DFT results

SevenNet-l3i5 (machine-learned potential) predicts that Br_S (next to 3 Sn) in Sn2PtS4Se2 [P-3m1] (1 out of 16) (remark: doubtful: it includes the strain energy of another functional's geometry) has a substitutional energy of -0.54 eV.

DFT-PBEsol predicts that As substituting for Ge (site 2 of 4) in Ge4Si3C [R3m] (1 in 16) has a cell length a of 3.783 Å, a c lattice constant of 36.95 Å, a ⟨d_NN⟩ (dopant site, 4-fold coordination) of 2.403 Å and a relative variation of the volume per atom of 0.107 %.

DFT (LDA) predicts that ThSe3 [P21/m] has a cell volume per atom of 27.5 Å³/atom.

HSE06@PBE predicts that the CdZnS2(11-20) surface [P3m1] (film thickness 7.9 Å) has an IP of 6.87 eV.

DFT-PBE predicts that Mo_Nb (site 2 of 2) in NbSiC2 [P3m1] (1 out of 8) has a substitutional energy of 0.70 eV.

In experiments on SiC (hexagonal (listed as wurtzite), P63mc), the work function is 4.4 eV. DFT-PBE gives the SiC(010) surface [Cm] (film thickness 5.6 Å) an electron work function of 4.82 eV.

DFT (r2SCAN) gives neutral Vac_Lu in spinel Lu2CdS4 (28-atom supercell, elemental reference states) (remark: doubtful: it includes the strain energy of another functional's geometry) an energy of formation of 10.07 eV.

DFT-PBE predicts that the (001) surface of rock-salt TiN [Fm-3m] (8.4 Å film) (remark: doubtful: it includes the strain energy of another functional's geometry) has a surface energy of 1.23 J m⁻².

DFT (LDA) gives Nb substituting for Hf in HfTiZr2O8 [I-42m] (1 in 5) a net μ_spin per cell of 0.998 Bohr magnetons and a largest single-site spin moment (m_max) of 0.718 Bohr magnetons.

DFT-PBEsol gives neutral Ga_S in a sheet of GaS (36-atom supercell) an electron work function of 5.05 eV.

DFT (r2SCAN) gives a sheet of BiSbSe3 [R3m] (2 layers) (remark: doubtful: it includes the strain energy of another functional's geometry) a cleavage energy E_cl of 0.00 J m⁻².

optB88-vdW predicts that Hf2ZrSe6 [P-3m1] has a theoretical largest spacing between adjacent energy levels near the Fermi level of 0.212 eV and a theoretical highest occupied to lowest unoccupied eigenvalue gap of 0.212 eV.

PET-OMAD-S (machine-learned potential) gives the TaTiC2(110) surface [P4/mmm] (film thickness 4.4 Å) a surface energy of 1.96 J m⁻².

PW91 gives the Mn2GaAl(110) surface [Pmmm] (film thickness 10.9 Å) a theoretical E_g of 0.00 eV.

RPBE predicts that RbNbO3 [P4mm] has a theoretical largest spacing between adjacent energy levels near the Fermi level of 1.524 eV and a theoretical highest occupied to lowest unoccupied eigenvalue gap of 1.524 eV.

PET-OMAD-S (machine-learned potential) gives As substituting for Sb in rhombohedral Sb [R-3m] (1 in 32) a substitutional energy of 0.08 eV.

PET-OMat-S (machine-learned potential) gives Cs substituting for K in K2Na3Br5 [I4/mmm] (1 in 10) a substitutional energy of 0.31 eV.

AM05 predicts that InAl3AsPSb2 [Cm] has an electron effective mass m* of 0.27 m0.

DFT (LDA) gives neutral O_i in ZrSnS2Se2 [Pm] (24-atom supercell, elemental reference states) (remark: doubtful: it includes the strain energy of another functional's geometry) an energy of formation of -2.72 eV.

DFT (LDA) predicts that Pd3Pt2NiSi2Ge [Pm] (remark: doubtful: it includes the strain energy of another functional's geometry) has an E_f of -0.65 eV/atom.

BLYP gives neutral N_C (site 1 of 2) in Ti4C3N [R-3m] (32-atom supercell) a DOS within ~0.4 eV of E_F of 0.256 states/eV per atom.

DFT-PBE gives the (110) surface of ZrSiO4 [I41/amd] (4.7 Å film) a surface energy of 1.11 J m⁻².

DFT (r2SCAN) gives a (111)-cut slab of Ni3Fe (thickness of about 8 Å, with substitution of the outermost Ni by Pd) a theoretical E_g of 0.00 eV.

DFT (r2SCAN) gives P_S in S [P3221] (1 out of 27) a net μ_spin per cell of 1 Bohr magnetons and a largest single-site spin moment (m_max) of 0.286 Bohr magnetons.

As measured, Bi (R-3m) has a work function of 4.22 eV (photoelectric). DFT-PBEsol predicts that the (11-20) surface of rhombohedral Bi [R-3m] (11.3 Å film) has an electron work function of 4.27 eV.

HSE03 gives the CoSbO4(110) surface [Imma] (film thickness 4.2 Å) an EA of 4.68 eV.

DFT (r2SCAN) gives As_Se (site 2 of 2) in Cd3S2Se [P3m1] (25% As doping) (remark: doubtful: the moment doesn't fit the electron count, so bands are partly filled on this k-mesh) a net μ_spin per cell of 0.557 Bohr magnetons and a largest single-site spin moment (m_max) of 0.236 Bohr magnetons.

DFT (LDA) predicts that a (001)-cut slab of MgMnGe (thickness of about 13 Å, with substitution of the outermost Mg by Cd) has a magnetization M of 0.64 μB per atom.

DFT (r2SCAN) gives SrPdPt [Imma] a mass per unit volume of 10.70 g/cc, a mean nearest-neighbour distance of 2.923 Å, a cell length a of 5.514 Å, a lattice constant b of 5.567 Å, a c lattice constant of 7.866 Å and a mean bond length at the Pt site for 6-fold coordination of 2.770 Å.

DFT-PBEsol gives neutral Vac_Zr in half-Heusler ZrCoBi (24-atom supercell) (remark: doubtful: the moment doesn't fit the electron count, so bands are partly filled on this k-mesh) a theoretical largest spacing between adjacent energy levels near the Fermi level of 0.534 eV and a theoretical highest occupied to lowest unoccupied eigenvalue gap of 0.000 eV.

DFT-PBE gives a two-dimensional crystal of Hf4S3Te3Se2 a ΔE_mix vs. isostructural 2D Hf4S3Se5 and 2D Hf4S3Te5 of 2.067 meV/atom.

In the lab, the (110) surface of GaSb (F-43m) shows an electron affinity of 4.06 eV (single crystal, (110) face, photoelectric threshold minus gap). DFT-PBEsol gives the GaSb(110) surface (film thickness 8.6 Å) an EA of 4.04 eV.